Computed values

formula & system & functional & remark & result \\
\hline
amorphous InGaZnO4 & O atom (bonded to 1 In and 2 Ga; 3.33 Å from the defect) at interstitial H (charge -1; as a hydroxyl; nearest metals Zn at 2.4 Å, Ga at 2.4 Å, Zn at 2.7 Å, In at 3.1 Å and In at 3.3 Å) & LAK on r2SCAN geometries & such values missed their lab check; a learned potential made the glass; metals trap two of the electrons, and in HSE06 such forms are almost never as stable as charge +1; includes a lasting rearrangement of the glass & ¹⁷O QCC (C_Q) 4.46 MHz \\
NH$_2$/NH-terminated amorphous Si$_3$N$_4$ after structural rearrangement & recoil ejection of H from the surface, 1.16 nm² slab at 0 K, outermost H with 1 bond to substrate N, launched at 5.724 eV along the outward normal, single run & r2SCAN molecular dynamics & a learned potential made the glass & normal translational energy E$_n$ of H at time 1.74 fs 3.69 eV; normal translational energy E$_n$ of H at time 4.16 fs 1.19 eV; normal translational energy E$_n$ of H at time 8.98 fs 0.28 eV; normal translational energy E$_n$ of H at time 16.58 fs 0.22 eV; normal translational energy E$_n$ of H at time 24.5 fs 0.22 eV \\